1. low-density a-InGaZnO₄ model with ρ = 5.24 g·cm⁻³, Zn atom (bonded to 4 O; 3.81 Å from the defect) at interstitial H (charge +1; as a hydroxyl; nearest metals Ga at 2.4 Å, Zn at 2.5 Å, Ga at 2.7 Å, Ga at 3.4 Å and Zn at 3.5 Å): DFT (r2SCAN) (remark: not checked against measurements; a learned potential made the glass; without the cell's charged background, about 0.2 eV higher per unit of positive charge; with the core hole its sign may differ) initial-state Zn 1s binding-energy shift (relative to its element's mean in the defect-free film) 0.65 eV, initial-state Zn 1s binding-energy shift (relative to the same atom without the defect) 0.01 eV